Computed values

Task: estimate the r²SCAN result for tetragonal Au4Ag3Al (P4/mmm).
Answer: electronic DOS in a window of about ±0.2 eV centered on the Fermi energy 0.261 states/eV per atom

Task: estimate the r²SCAN result for the (110) surface plane of tetragonal Ba3MgAg2 (P4/mmm) (d_slab = 11.4 Å).
Answer: electronic DOS in a window of about ±0.2 eV centered on the Fermi energy 1.102 states/eV per atom

Task: estimate the LDA (VWN) result for a sheet of BiGaSnTe (R3m) (2 layers).
Answer: electronic DOS in a window of about ±0.2 eV centered on the Fermi energy 0.089 states/eV per atom

Task: estimate the HSE06 result for the (110) surface plane of cubic MgScRhPd (F-43m) (d_slab = 8.9 Å) (remark: doubtful).
Answer: electronic DOS in a window of about ±0.2 eV centered on the Fermi energy 0.395 states/eV per atom

Q: What does r²SCAN give for the (0001) surface plane of hexagonal RhNi3 (P63/mmc) (d_slab = 8.2 Å)?
A: The electronic DOS in a window of about ±0.2 eV centered on the Fermi energy is 1.156 states/eV per atom, the DOS spin polarization near E_F is -76.04 % and the highest spin magnetic moment among all atomic sites is 1.041 Bohr magnetons.

Task: estimate the HSE12 result for the (010) surface plane of orthorhombic V4NiGa (Cmmm) (d_slab = 6.2 Å).
Answer: electronic DOS in a window of about ±0.2 eV centered on the Fermi energy 0.590 states/eV per atom

Q: What does LDA give for the (100) surface of Sr2Au2Al (Fdd2) (10.8 Å film)?
A: The electronic DOS in a window of about ±0.2 eV centered on the Fermi energy is 0.484 states/eV per atom.

Q: What does r²SCAN give for the (10-10) surface of Ba2Pt2Al (R-3m) (5.0 Å film) (remark: doubtful: the cells may differ in a second way, such as a distortion that only some of them made, so their differences needn't come from the stated change)?
A: The electronic DOS in a window of about ±0.2 eV centered on the Fermi energy is 0.554 states/eV per atom.

Q: What does PBEsol give for tetragonal CaHfNi2 (P4/mmm)?
A: The electronic DOS in a window of about ±0.2 eV centered on the Fermi energy is 0.608 states/eV per atom and the mean carrier speed at the Fermi energy is 4.349 10⁵ m/s.

Task: estimate the rVV10 result for a two-dimensional structure of tetragonal cobalt(II) telluride (P4/nmm) (4-layer stack).
Answer: electronic DOS in a window of about ±0.2 eV centered on the Fermi energy 1.055 states/eV per atom

Q: What does MS-PBEl give for the (110) surface plane of cubic LaN2 (Fm-3m) (d_slab = 4.1 Å)?
A: The electronic DOS in a window of about ±0.2 eV centered on the Fermi energy is 0.721 states/eV per atom.

Q: What does HSE06 give for the (101) surface plane of tetragonal Zr5Te4 (I4/m) (d_slab = 14.3 Å)?
A: The electronic DOS in a window of about ±0.2 eV centered on the Fermi energy is 0.506 states/eV per atom.

Task: estimate the PBEsol result for a (001)-oriented film of SrCuSn2 (roughly 9 Å in thickness, outermost Sn sites occupied by Al).
Answer: electronic DOS in a window of about ±0.2 eV centered on the Fermi energy 0.487 states/eV per atom

Task: estimate the HSE06 result for the (100) surface of VW2GeSi5 (Fmm2) (9.0 Å film).
Answer: electronic DOS in a window of about ±0.2 eV centered on the Fermi energy 0.480 states/eV per atom

Q: What does rev-vdW-DF2 give for tetragonal Ta5Nb4Pd (P4/mmm)?
A: The electronic DOS in a window of about ±0.2 eV centered on the Fermi energy is 1.066 states/eV per atom.

Task: estimate the HSE06 result for rhombohedral Pt3Te2 (R32).
Answer: electronic DOS in a window of about ±0.2 eV centered on the Fermi energy 0.258 states/eV per atom